According to BLYP, Hf4SiP (P4/mcc) (remark: doubtful: it includes the strain energy of another functional's geometry) has a formation energy per atom of -0.68 eV atom⁻¹. At the HSE06 level, a neutral copper-on-rhodium antisite defect (8-fold site) in Rh3CuAl2 (No. 123) (relative to the pure elements, supercell of 24 atoms) (remark: doubtful: it includes the strain energy of another functional's geometry) shows a ΔE_f of 0.64 eV. At the SevenNet-l3i5 (machine-learned potential) level, substitutional germanium on the aluminum site in copper aluminate (No. 141) (sublattice concentration 1/8) shows a substitutional energy of 2.97 eV. At the PBEsol level, ScPtIn2 (No. 63) shows an atomic volume of 20.2 Å3/atom. At the r2SCAN level, the (11-20) face of Ag3Cu4 (No. 166) (6.8 Å thin film) shows an average nearest-neighbour interatomic distance of 2.532 angstrom, a film thickness measured between the outermost atomic centers of 5.939 angstrom and a minimum distance between any two atoms of 2.366 angstrom. According to r²SCAN+rVV10, TiCo2Se3 (No. 11) has a formation energy per atom of -0.67 eV atom⁻¹. At the HSE06 level, ordered FrBr0.4I0.6 (No. 12) shows an a-axis lattice constant of 18.21 angstrom, a unit cell dimension b of 5.497 angstrom, a c of 13.49 angstrom, a volumetric mass density of 4.680 g/cm3, an average nearest-neighbour interatomic distance of 3.834 angstrom and a lattice angle β of the conventional cell of 119.6 deg. According to HISS, the (001) face of Ag5Al6 (No. 12) (13.3 Å thin film) (remark: doubtful: it includes the strain energy of another functional's geometry) has an E_surf of 1.22 J/m^2. According to BEEF-vdW, the (10-10) face of AcOH (No. 166) (3.6 Å thin film) has an ionization potential of 5.07 eV. According to r2SCAN, the (110) face of Sc4AgCu (No. 123) (4.6 Å thin film) has a calculated electronic band gap of 0.00 eV. At the HSE06 level, substitutional antimony on the aluminum site in C16 Al2Cu (3.12% Sb doping) shows a N(E) within ~0.4 eV of E_F of 0.260 states/eV per atom. At the r2SCAN level, SrNi2Ga2 (No. 70) shows a N(E) within ~0.2 eV of E_F of 0.560 states/eV per atom.